C18H16N2O4 [P-1, triclinic], at 1.5 GPa / PET-OMat-S+D3(BJ) (machine-learned potential) (remark: without LO-TO splitting) / highest zone-center phonon frequency 3171 cm-1